Task: estimate the r2SCAN ΔSCF result for the point defect Sn$_\text{Zn}$ in zincblende zinc monoselenide (charge +2, atom: Se with 3 Zn at 2.55 Å and 1 Sn at 2.56 Å, 2.6 Å from the defect) (remark: such values missed their lab check, which had only other elements).
Answer: Se 3d BE shift vs. pristine crystal 1.26 eV, initial-state Se 3d binding-energy shift with respect to the pristine crystal 1.44 eV and final-state contribution to the Se 3d core-level shift relative to the perfect crystal -0.18 eV